rev-vdW-DF2 run on the reaction (Cp)* → CHCHCHCHCH* on Pt(111) finished: transition-state C–C bond length for the bond being broken = 2.06 Å, magnitude of the imaginary vibrational wavenumber at the saddle point, slab kept rigid = 521 cm-1, q_Bader(ads) at the TS = 0.02 e, ZPVE correction to the forward barrier height = -0.08 eV
rev-vdW-DF2 run on decomposition of adsorbed CH₃C(O)₂CHC(C)O to adsorbed CH₃C(O)O and adsorbed CHC(C)O on the Ir(100) surface finished: transition-state C–C bond length for the bond being broken = 2.04 Å, magnitude of the imaginary vibrational wavenumber at the saddle point, slab kept rigid = 526 cm-1, q_Bader(ads) at the TS = -1.23 e, ZPVE correction to the forward barrier height = -0.07 eV
rev-vdW-DF2 run on reaction C2* → 2 C* on Al/Cu-terminated η2-CuAl(001) (axes b < c < a) (remark: the surface itself rearranges) finished: transition-state C–C bond length for the bond being broken = 2.15 Å, magnitude of the imaginary vibrational wavenumber at the saddle point, slab kept rigid = 309 cm-1, q_Bader(ads) at the TS = -3.25 e, ZPVE correction to the forward barrier height = -0.08 eV
rev-vdW-DF2 run on decomposition of adsorbed CHCCHCCO to adsorbed CHCCHC and adsorbed CO on the Rh(100) surface finished: transition-state C–C bond length for the bond being broken = 1.69 Å, magnitude of the imaginary vibrational wavenumber at the saddle point, slab kept rigid = 353 cm-1, q_Bader(ads) at the TS = -0.80 e, ZPVE correction to the forward barrier height = -0.08 eV
rev-vdW-DF2 run on reaction acac* → CH3C(CH)O* + CH3CO* on Al/Ru-terminated RuAl(110), acac: acetylacetonate finished: transition-state C–C bond length for the bond being broken = 1.81 Å, magnitude of the imaginary vibrational wavenumber at the saddle point, slab kept rigid = 353 cm-1, q_Bader(ads) at the TS = -1.68 e, ZPVE correction to the forward barrier height = -0.07 eV
rev-vdW-DF2 run on breakdown of CH₂CC already adsorbed on Si/Ti-terminated Ti₅Si₃(0001) into CH₂* and C2* (remark: the program warned about an electronic state) finished: transition-state C–C bond length for the bond being broken = 2.09 Å, magnitude of the imaginary vibrational wavenumber at the saddle point, slab kept rigid = 312 cm-1, q_Bader(ads) at the TS = -2.71 e, ZPVE correction to the forward barrier height = -0.07 eV